OOH adsorbed on Pt(111)
functional: rev-vdW-DF2
remark: some starts fell apart, so it may be short-lived
shortest bond from adsorbate O to surface Pt: 2.00 Å
O-O bond length within the adsorbate: 1.49 Å
O-H bond length within the adsorbate: 0.99 Å